Computed values

At the r2SCAN+rVV10 level, Pa2Rb2S5 (Cmce, no. 64) shows a site moments (Pa) of 0.80 μB. According to r²SCAN, Ga3Zn3Zr2 (Pmmm, no. 47) has a mean interband ε2 from 800 to 2500 nm of 11. At the r²SCAN level, Al9Ni3Mg2 (C2/c, no. 15) (remark: metallic, and in good metals electrons carry most of the heat) shows a bulk over shear modulus of 2.06, a longitudinal sound speed of 6.92 km/s, a transverse sound speed of 3.76 km/s, a mean sound speed of 4.19 km/s, a Debye temperature of 507 K and a minimum lattice thermal conductivity of 1.3 W/(m K). According to r2SCAN+rVV10, Bi3La4 (I-43d, no. 220) has a site moments (La) of 0.28 μB. According to r2SCAN+U, FeMg2O4 (Fd-3m, no. 227) has a volume of 10 Å³ per atom. According to r²SCAN, Sr2Pd6BAs (R-3m) has a mean Bader charge (Sr) of 1.41 e, a mean Bader charge (Pd) of -0.42 e, a mean Bader charge (B) of 0.15 e and a mean Bader charge (As) of -0.44 e. At the r²SCAN level, Zn4AgSc (P6/mmm, no. 191) shows an elastic constant (C11) of 176 GPa, an elastic constant (C12) of 63.2 GPa, an elastic constant (C13) of 56.9 GPa, an elastic constant (C33) of 127 GPa and an elastic constant (C44) of 31.0 GPa. At the r²SCAN level, SrAlP (Pnma) shows a sunlight absorbed by an opaque piece of 64 %, a daylight through a 10 nm film of 36 %, a width of hyperbolic range of 0.00 eV and a mean interband ε2 from 800 to 2500 nm of 6.7. According to r²SCAN, BiHf2Sc2Sb (I4mm, no. 107) has a mean Bader charge (Sc) of 1.42 e, a mean Bader charge (Hf) of 0.46 e, a mean Bader charge (Bi) of -1.81 e and a mean Bader charge (Sb) of -1.94 e. At the r2SCAN+rVV10 level, Bi2SbS4Br (C2/m, no. 12) shows a calculated least direct gap of 0.79 eV and a calculated band gap with spin-orbit coupling of 0.00 eV. According to r2SCAN+SOC, BeCeLaN3 (P2_1/m, no. 11) has a valence spin splitting of 0.00 meV, a valence spin splitting coefficient α of 0.00 eV Å, a conduction spin splitting of 0.00 meV and a conduction spin splitting coefficient α of 0.00 eV Å. According to r²SCAN, Au2PdSr3 (Cmmm, no. 65) has an interband ε2 (3 eV) of 5.9 and an interband ε2 (5 eV) of 4.1. According to r²SCAN, SnNi9Ti2 (P4/mmm, no. 123) has a formation energy of -0.4 eV per atom. According to r2SCAN+rVV10 shifted to the HSE06 gap, Ag2Ge3Br8 (C2/m, no. 12) has an onset of direct absorption at 1 per μm of 3.00 eV, a calculated onset above band gap of 0.23 eV, an onset of direct absorption at 10 per μm of 3.25 eV, a direct absorption at 589 nm of 0.00 per μm and an efficiency of an ideal solar cell 0.5 μm thick by direct absorption of 4.1 %. According to r2SCAN+U, Sr2WMoO6 (P21/c) has a largest spin moment within a sphere of 1.62 μB, a mean spin splitting in the top 1 eV of filled states of 0.008 eV, a mean spin splitting in the bottom 1 eV of empty states of 0.011 eV and a best other order less best altermagnet of 17 meV per magnetic atom. At the r2SCAN shifted to the HSE06 gap level, ScPtF7 (P2_1/c, no. 14) shows an onset of direct absorption at 1 per μm of 4.59 eV, a calculated onset above band gap of 0.18 eV, an onset of direct absorption at 10 per μm of 4.91 eV, a direct absorption at 589 nm of 0.00 per μm and an efficiency of an ideal solar cell 0.5 μm thick by direct absorption of 0.0 %. According to r2SCAN+U+rVV10, Cs3MgMn2Cl9 (R3m) has a mean Bader basin volume (Cs) of 36.1 Å³, a mean Bader basin volume (Mg) of 5.5 Å³, a mean Bader basin volume (Mn) of 11.0 Å³ and a mean Bader basin volume (Cl) of 30.2 Å³. At the r²SCAN level, AlAu4Pd (Amm2, no. 38) shows a nearest neighbours (Au–Al) of 2.69 Å, a nearest neighbours (Pd–Al) of 2.74 Å, a nearest neighbours (Pd–Au) of 2.77 Å and a nearest neighbours (Au–Au) of 2.82 Å. According to r²SCAN, AlLa5 (Cmmm, no. 65) has a states at the Fermi level of 1.17 per eV per atom. According to r2SCAN+rVV10, MgHgSe2 (I-42d) has an electron mass (in the ab plane) of 0.14 m_e and an electron mass (along c) of 0.15 m_e. According to r²SCAN, Pd3Rh3Ti2 (Pmmm, no. 47) has a states at the Fermi level of 0.90 per eV per atom. At the r²SCAN level, BaAu2Al2 (I4/mmm) shows a states at the Fermi level of 0.60 per eV per atom. According to r²SCAN, Zr3Pd3Zn2 (P63/mcm) has a mean interband ε2 from 800 to 2500 nm of 41. At the r²SCAN level, Al2BaSb2O7 (R32, no. 155) shows an elastic constant (C11) of 124 GPa, an elastic constant (C12) of 56.5 GPa, an elastic constant (C13) of 31.6 GPa, an elastic constant (C33) of 83.1 GPa, an elastic constant (C44) of 15.1 GPa and an elastic constant (C14) of 2.1 GPa.